Calculated properties

[r2SCAN] orthorhombic Mg3Pb5S8 (No. 38), neutral vacancy on the S sublattice (site 6 of 6), supercell of 32 atoms: average outward breathing displacement of the defect's nearest neighbours = -0.011 Å, maximum host-atom displacement = 0.360 Å
[HSE06] Pb6S2Se3Te (Pm), Ge substituting for Pb (site 5 of 6), 1 in 12 (remark: doubtful: it includes the strain energy of another functional's geometry): substitution energy = 1.0 eV
[r²SCAN+rVV10] hexagonal BaCuSn (No. 194), Ni substitutional on Cu, 1-in-8 replacement: density of states N(E) averaged over approximately EF ± 0.4 eV = 0.710 states/eV per atom
[HSE06] rhombohedral ordered Ga0.4Al0.6P0.2As0.8 (No. 160): theoretical Eg = 2.0 eV
[OFR2] tetragonal ZrTa2Ir9 (No. 123): density of states N(E) averaged over approximately EF ± 0.4 eV = 0.484 states/eV per atom
[PBEsol] orthorhombic MoInO4 (No. 65), (010) face, 10.2 Å thick layer (remark: doubtful: the cell isn't fully relaxed): largest on-site spin moment = 0.618 μ_B
[PET-OMat-S (machine-learned potential)] cubic aluminum nitride (AlN) (No. 225), Sb substitutional on Al, 1-in-27 replacement: substitution energy = 7.8 eV
[HISS] tetragonal MgNb2Ir2 (No. 127), Hf substitutional on Nb, 1-in-12 replacement: density of states N(E) averaged over approximately EF ± 0.4 eV = 0.338 states/eV per atom
[Stillinger-Weber (force field)] monoclinic ordered CdTe0.25Se0.5S0.25 (No. 8): average volume per atom = 28 Å3/atom
[r2SCAN] orthorhombic VCoNi2Si5 (No. 44), (100) face, 3.8 Å thick layer: ionisation energy = 4.6 eV
[GAM] cubic TiCo7 (No. 225), neutral vacancy on the Ti sublattice, Ti-rich environment, 32 atoms per supercell (remark: doubtful: it includes the strain energy of another functional's geometry): formation enthalpy = 2.5 eV
[r2SCAN] Cr2RhN (P-6m2): a-axis length = 2.664 Å, cell length c = 6.727 Å